InLaOSe2 (space group #39), (1 1 0) surface plane, 5.3-Å-thick slab by DFT-PBEsol => ionisation energy 5.30 eV
InSrClBr2 (space group #11), (0 1 0) surface plane, 11.8-Å-thick slab by r2SCAN+SOC => ionisation energy 5.84 eV
orthorhombic CsO4I (space group #62), (0 0 1) surface plane, 14.4-Å-thick slab by HSE03+SOC => ionisation energy 8.43 eV
GaCdCuS3 (space group #8), (0 1 0) surface plane, 5.7-Å-thick slab by DFT (LDA) => ionisation energy 5.40 eV
HgSrO2, (11-20)-oriented film, roughly 12 Å in thickness, outermost Hg sites occupied by Cd by HSEsol => ionisation energy 5.37 eV
ZnPb3STe3 (space group #38), (1 1 0) surface plane, 10.3-Å-thick slab by DFT (r2SCAN) => ionisation energy 4.89 eV
HgCu2GeS2Se2 (space group #42), (1 1 0) surface plane, 5.6-Å-thick slab by hybrid DFT (HSE06) => ionisation energy 6.41 eV
Sr2SnS3 (space group C2/c), (001) surface, 15.9 Å film by HSEsol => ionisation energy 3.92 eV
ordered Mg0.2Cd0.2Zn0.6Te (space group #44), (0 1 0) surface plane, 8.8-Å-thick slab by WC => ionisation energy 5.34 eV
HgZn4S4Se (space group Imm2), (100) surface, 7.8 Å film by DFT (r2SCAN) => ionisation energy 5.88 eV
ThNa2As2 (space group #164), (10-11) surface plane, 17.2-Å-thick slab by hybrid DFT (HSE06) => ionisation energy 4.70 eV
ordered PtS1.5Se0.5, neutral S antisite on the Se site in a sheet, 36-atom simulation cell by hybrid DFT (HSE06) (remark: doubtful) => ionisation energy 6.74 eV
zirconium orthogermanate (ZrGeO4) (space group #14), (0 1 0) surface plane, 9.3-Å-thick slab by WC => ionisation energy 7.57 eV
zinc metasilicate (ZnSiO3) (space group #30), (0 1 0) surface plane, 14.4-Å-thick slab by HISS => ionisation energy 8.49 eV
ZnPS3 (space group #2), two-dimensional structure, layer count 1 by HISS => ionisation energy 7.53 eV
ordered Hg0.6Zn0.4Te (space group #5), (1 0 0) surface plane, 5.0-Å-thick slab by HISS => ionisation energy 5.78 eV
CdV2Br6, neutral Br vacancy defect (next to 3 V) in a sheet, 27-atom simulation cell by HSE06+SOC (remark: not the ground state) => ionisation energy 5.02 eV
dimagnesium silicate (Mg2SiO4) (space group #70), (0 1 0) surface plane, 11.6-Å-thick slab by DFT (r2SCAN) => ionisation energy 7.59 eV
GeSi5C2 (space group P3m1), (11-20) surface, 8.4 Å film by hybrid DFT (HSE06) (remark: doubtful: this k-mesh is coarse for a metal) => ionisation energy 4.79 eV
Sn4TiS5Se5 (space group #8), two-dimensional structure, layer count 1 by HSE06+D3(BJ) => ionisation energy 6.46 eV
Sn2SrTe3 (space group #164), (11-20) surface plane, 4.5-Å-thick slab by DFT-PBEsol => ionisation energy 4.66 eV
PbSnTe2 (space group R3m), (11-20) surface, 6.6 Å film by DFT (r2SCAN) => ionisation energy 4.58 eV
RbFr4Br5 (space group #71), (1 0 0) surface plane, 5.1-Å-thick slab by SCAN+rVV10 => ionisation energy 5.71 eV
CaC2-type barium dioxide, (1 0 0) surface plane, 9.4-Å-thick slab by HSE12 => ionisation energy 4.34 eV
ordered Hf0.5Zr0.5S0.5Se1.5 (space group #8), two-dimensional structure, layer count 1 by DFT (LDA) => ionisation energy 5.91 eV
scandium dioxide (ScO2) (space group #12), (0 1 0) surface plane, 10.1-Å-thick slab by DFT (r2SCAN) => ionisation energy 4.87 eV
Pb2SO4F2 (space group C2/c), (001) surface, 8.2 Å film by DFT (LDA) => ionisation energy 6.10 eV
α-zirconium(II) iodide, two-dimensional structure, 4L by HSE06+D3 => ionisation energy 4.30 eV
Ga2GeS (space group #122), (1 1 0) surface plane, 15.8-Å-thick slab by DFT-PBEsol => ionisation energy 4.93 eV
Mg2SrO3 (space group #71), (0 1 0) surface plane, 6.2-Å-thick slab by HISS+SOC => ionisation energy 5.37 eV
stannous monofluorophosphate (SnPO3F) (space group #14), two-dimensional structure, layer count 1 by rVV10 => ionisation energy 6.95 eV
YSrSe2F (space group #129), (1 0 0) surface plane, 8.1-Å-thick slab by mBEEF => ionisation energy 5.05 eV